Crystal  Case  Theory  La partial atomic charge (Hirshfeld) [e]  Lowest Cl Hirshfeld atomic charge [e]  max. Hirshfeld charge on one Cl atom [e]  Charge on the carbonyl ligand from Hirshfeld population analysis [e]  Integrated spin density on the La atom (Hirshfeld partitioning)  Lowest Hirshfeld spin population (Nα − Nβ) on one Cl atom
gaseous LaCl3(CO)⁻  doublet, anion of: carbonyltrichlorolanthanum  ωB97X-D3(BJ)  0.59  -0.42  -0.40  -0.35  0.28  0.01